a bilayer of BiTeI (Te-Bi-I from the bottom) on BiTeI (I-Bi-Te from the bottom) midway between AcB CaB and AcB AbC stacking (bottom-up stacking notation, uppercase anions) was studied in optB86b-vdW (remark: not checked against measurements; sensitive to the choice of valence shells), where its energy relative to AcB CaB stacking equals 30.52 meV per unit cell and its vdW gap d_vdW (atomic plane to atomic plane) equals 3.222 Å. a bilayer of BiTeBr (Te-Bi-Br from the bottom) on BiTeBr (Br-Bi-Te from the bottom) with its upper layer shifted 5/12 of the cell's long diagonal from AcB BcA stacking (sites lettered from the bottom, anions in capitals, AcB CaB is at 1/3) was studied in r2SCAN+rVV10 (remark: not checked against measurements), where its energy relative to AcB CaB stacking equals 13.02 meV per unit cell, its vdW gap d_vdW (atomic plane to atomic plane) equals 3.369 Å and its electrostatic potential difference (vacuum above minus vacuum below) equals -20.2 mV.